Computed values

1. rhombohedral Fe₆PdSn₄ (R-3m, #166): PBE density of states N(E) averaged over approximately EF ± 0.4 eV 0.689 states/eV per atom, spin polarization near EF -36.05 %, largest on-site spin moment 2.057 μ_B
2. trigonal InGaAlSb₃ (P3m1, #156), -2.4% isotropic strain within the (0001) plane: PBEsol atomic volume 29.5 Å³ per atom
3. ZnSiN2 (P3m1): GW (G0W0 from PBEsol) theoretical Eg (direct) 1.757 eV
4. ZrPt3Se8 (C2/m), +3% uniaxial strain along [001]: PBE+D3(BJ) distance from platinum to the furthest atom in its first coordination sphere 2.604 Å, strain averaged over the two transverse directions -1.275 %
5. orthorhombic In₂Ga₄AlP₇ (Imm2, #44): PBE0 theoretical Eg 2.79 eV
6. rhombohedral Sc₃GaO₆ (R3, #146), using the In₃GaO₆ cell parameters: PW91 theoretical Eg (direct) 3.856 eV
7. monoclinic ordered Ge₀.₅Si₀.₅O₂ (P2₁, #4), +3% strain applied along the [100] axis: PET-OMat-S (machine-learned potential) E_strained − E_unstrained 2.308 meV/atom, longitudinal stress in uniaxial tension (+) or compression (−) 1.612 GPa
8. tetragonal KCuTiN₂ (P-4m2, #115), +1% isotropic strain within the (001) plane: LDA (remark: without LO-TO splitting) highest phonon wavenumber at q = 0 (without LO–TO splitting) 548 cm^-1
9. orthorhombic Pb₂ZrTiO₆ (PZT 50/50) (Amm2, #38), +2.25% isotropic strain within the (001) plane: HSE06 theoretical Eg 3.32 eV
10. ordered In₀.₅Ga₀.₅Se, freestanding sheet: PBEsol (remark: doubtful) EA 4.31 eV
11. monoclinic RuNiGe₂ (P2₁, #4), +0.5% isotropic strain within the (010) plane: PBE distance from ruthenium to the furthest atom in its first coordination sphere 3.040 Å, relative change in the (010) interplanar spacing -0.546 %
12. cubic Mo₆CoIr (Pm-3, #200): PBE net magnetic moment μ 0.24 μB per atom
13. ZnHgBr4, sheet, +1.2% biaxial strain in its plane: HSE06@PBE E_vac − E_VBM 7.57 eV
14. tetragonal SrBaZr₂O₆ (P4/mmm, #123): r2SCAN theoretical Eg (direct) 4.086 eV
15. trigonal ordered CdSe₀.₅Te₀.₅ (P3m1, #156): PBE relative energy vs. the Pmc21 polymorph 6.50 meV/atom
16. cubic K₂PbCuBr₆ (Fm-3m, #225): PET-OMat-S (machine-learned potential) formation energy per atom -1.15 eV per atom
17. orthorhombic HFeSe₂ (Pnnm, #58), +4.5% equibiaxial strain in (100), other strain components zero: MACE-MPA-0 (machine-learned potential) E_strained − E_unstrained 21.80 meV/atom, direction-averaged in-plane stress σip (positive for tension) 4.436 GPa
18. orthorhombic ordered Sc₀.₈Al₀.₂N (Immm, #71), +4.5% isotropic strain within the (001) plane: r2SCAN E_strained − E_unstrained 64.33 meV/atom, direction-averaged in-plane stress σip (positive for tension) 19.76 GPa
19. tetragonal Na₂La₂Zr₃O₁₀ (I4/mmm, #139): r2SCAN electron effective mass m* 1.19 m0
20. rock-salt silicon carbide: PBEsol theoretical Eg 0.00 eV; vs measured: SiC (α (hexagonal), P63mc): band gap = 2.9 eV
21. monoclinic ordered Sn₀.₂₅Ge₀.₇₅Se (Pm, #6): GW (G0W0 from PBE) theoretical Eg 0.82 eV
22. monoclinic InGa₂N₂As (Cm, #8): LDA density of states N(E) averaged over approximately EF ± 0.2 eV 0.043 states/eV per atom
23. Mn6AlBSb (P-6): PBE atomic volume 12.6 Å³ per atom
24. rhombohedral ordered Cd₀.₄Zn₀.₆O (R3m, #160), +1.5% isotropic strain within the (10-10) plane: PBE atomic volume 14.3 Å³ per atom